Within rVV10, BiCrBr6 [C2, no. 5] is found to have a mean electron mass of 1.56 electron masses. C4Cl4S3 [P-1, no. 2] was studied in EV93 (remark: doubtful), where its mean electron mass equals 2.81 electron masses. Within optB88-vdW, AgAuZnSiS4 [I-4] is found to have a mean electron mass of 0.17 electron masses. Mn2SeTe [Cm] was studied in DFT-LDA, where its mean electron mass equals 1.27 electron masses.